Calculated properties

At the transition-state theory on rev-vdW-DF2//r²SCAN+rVV10 level, the reaction O-H* + SiMe3(NMe2) → O-SiMe3* + HNMe2 (SiMe3(NMe2) = (dimethylamino)trimethylsilane) on amorphous Ta2O5 film surface with an areal OH density of 4.7/nm² (1.27 nm² cell, gas at 10 Pa) (remark: not checked against measurements; one patch of a glass that a learned potential made; the slab has a lower form; with estimated vibrations) shows an Ea for desorption of the gaseous product (Arrhenius, 250 °C) of 0.25 eV and a log10 k in s⁻¹ for the product desorption step at 250 °C of 12.8. According to transition-state theory on optB88-vdW//r²SCAN+rVV10, the reaction C3H9OSi* + H* → C3H10OSi at a full inhibitor layer of (dimethylamino)trimethylsilane (bound by SiMe3(NMe2) + H* → SiC3H9* + C2H7N; 2.8 per nm²) on amorphous SiO2 film surface with an areal OH density of 4.1/nm² (1.45 nm² cell) (remark: r2SCAN+rVV10 missed its lab check on layers' densities and losses; one patch of a glass that a learned potential made; the slab has a lower form; with estimated vibrations) has an Ea for desorption of the gaseous product (Arrhenius, 250 °C) of 0.73 eV and a log10 k in s⁻¹ for the product desorption step at 250 °C of 10.3. According to transition-state theory on optB88-vdW//r²SCAN+rVV10, the reaction O-H* + Hf(OtBu)4 → O-Hf(OtBu)3* + tBuOH (Hf(OtBu)4 = tetrakis(tert-butoxo)hafnium) on Cu native-oxide surrogate, Cu2O(100) with 5.6 bridging OH per square nanometer (1.43 nm² cell, gas at 10 Pa) (remark: not checked against measurements) has an Ea for desorption of the gaseous product (Arrhenius, 250 °C) of 0.74 eV and a log10 k in s⁻¹ for the product desorption step at 250 °C of 11.7. According to transition-state theory on rev-vdW-DF2//r²SCAN+rVV10, the reaction O-H* + GaMe3 → O-GaMe2* + CH4 (GaMe3 = trimethylgallium) at a full inhibitor layer of aniline (bound by aniline + OH* → C6H6N* + H2O; 4.5 per nm²), less one molecule per cell, on amorphous Al2O3 with 7.2 OH per nm² (1.11 nm² cell, gas at 10 Pa) (remark: not checked against measurements; one patch of a glass that a learned potential made; the slab has a lower form; with estimated vibrations) has an Ea for desorption of the gaseous product (Arrhenius, 250 °C) of 0.06 eV and a log10 k in s⁻¹ for the product desorption step at 250 °C of 11.9. At the transition-state theory on optB88-vdW//r²SCAN+rVV10 level, the reaction [C4H9S]* + MoO2Cl2 → Cl* + [C4H9S]MoO2Cl at a full inhibitor layer of butanethiol (bound by BuSH + OH* → C4H9S* + H2O; 3.3 per nm²), less one molecule per cell, on amorphous HfO2 film surface with an areal OH density of 6.7/nm² (1.19 nm² cell, gas at 10 Pa) (remark: not checked against measurements; one patch of a glass that a learned potential made; with estimated vibrations) shows an Ea for desorption of the gaseous product (Arrhenius, 400 °C) of 1.08 eV and a log10 k in s⁻¹ for the product desorption step at 400 °C of 11.8. According to transition-state theory on ωB97M-V//r²SCAN+rVV10, the reaction N-H* + SiMe2Cl2 → N-SiMe2Cl* + HCl (SiMe2Cl2 = dichlorodimethylsilane) on a-Si3N4 slab terminated by NH2 (4.3 nm⁻²) and NH (4.3 nm⁻²) (1.16 nm² cell, gas at 10 Pa) (remark: not checked against measurements; its edge-sharing tetrahedra may be unusually reactive; one patch of a glass that a learned potential made; other bonds change too; the adsorbed by-product has given its proton to another atom; the slab has a lower form) has an Ea for desorption of the gaseous product (Arrhenius, 250 °C) of 0.85 eV and a log10 k in s⁻¹ for the product desorption step at 250 °C of 7.7. At the transition-state theory on HSE06-D3(BJ)//r²SCAN+rVV10 level, the reaction O-H* + Hf(MeCp)2Me2 → O-Hf(MeCp)2Me* + CH4 (Hf(MeCp)2Me2 = dimethylbis(methylcyclopentadienyl)hafnium) on amorphous TiO2 film surface with an areal OH density of 4.1/nm² (1.46 nm² cell, gas at 10 Pa) (remark: not checked against measurements; one patch of a glass that a learned potential made) shows an Ea for desorption of the gaseous product (Arrhenius, 250 °C) of 0.22 eV and a log10 k in s⁻¹ for the product desorption step at 250 °C of 10.8. At the transition-state theory on optB88-vdW//r²SCAN+rVV10 level, the reaction Si-H* + HfCp2Me2 → Si-Hf(C5H5)2Me* + CH4 (HfCp2Me2 = bis(cyclopentadienyl)dimethylhafnium) on Si(100) (2×1) reconstructed surface with every dimer atom capped by one H (1.18 nm² cell, gas at 10 Pa) (remark: not checked against measurements) shows an Ea for desorption of the gaseous product (Arrhenius, 250 °C) of 0.15 eV and a log10 k in s⁻¹ for the product desorption step at 250 °C of 11.1. At the transition-state theory on r²SCAN+rVV10 level, the reaction O-H* + MoO2Cl2 → O-MoO2Cl* + HCl at a full inhibitor layer of bis(dimethylamino)dimethylsilane (bound by SiMe2(NMe2)2 + H* → SiC4H12N* + C2H7N; 2.3 per nm²), less one molecule per cell, on hydroxylated monoclinic ZrO2(-111) with 4.5 bridging OH nm⁻² (1.33 nm² cell, gas at 10 Pa) (remark: not checked against measurements; with estimated vibrations) shows an Ea for desorption of the gaseous product (Arrhenius, 400 °C) of 0.36 eV, a log10 of the attempt frequency for desorption of the volatile product in s⁻¹ at 400 °C of 15.2 and a log10 k in s⁻¹ for the product desorption step at 400 °C of 12.5. According to transition-state theory on r²SCAN+rVV10, the reaction O-H* + HfCp(NMe2)3 → O-Hf(C5H5)(NMe2)2* + HNMe2 (HfCp(NMe2)3 = (cyclopentadienyl)tris(dimethylamido)hafnium) on amorphous WO3 with 4.1 OH/nm² (model of the native oxide on W) (1.46 nm² cell, gas at 10 Pa) (remark: not checked against measurements; an upper limit; one patch of a glass that a learned potential made) has an Ea for desorption of the gaseous product (Arrhenius, 250 °C) of 0.78 eV, a log10 of the attempt frequency for desorption of the volatile product in s⁻¹ at 250 °C of 18.5 and a log10 k in s⁻¹ for the product desorption step at 250 °C of 11.0. According to transition-state theory on optB88-vdW//r²SCAN+rVV10, the reaction NH2* + aniline → NHPh* + NH3 on amorphous Si2N2O with 1.7 NH2, 3.4 OH and 3.4 NH per nm² (1.18 nm² cell, gas at 10 Pa) (remark: not checked against measurements; its edge-sharing tetrahedra may be unusually reactive; one patch of a glass that a learned potential made; the slab has a lower form) has an Ea for desorption of the gaseous product (Arrhenius, 250 °C) of 0.32 eV and a log10 k in s⁻¹ for the product desorption step at 250 °C of 11.8. At the transition-state theory on optB88-vdW//r²SCAN+rVV10 level, the reaction N-H* + MoF6 → N-MoF5* + HF on AlN(0001) with 3/4 ML NH2 and 1/4 ML NH3 on the top-layer Al atoms (1.00 nm² cell, gas at 10 Pa) (remark: not checked against measurements; other bonds change too; the polar slab has an unscreened field) shows an Ea for desorption of the gaseous product (Arrhenius, 250 °C) of 0.52 eV and a log10 k in s⁻¹ for the product desorption step at 250 °C of 10.0.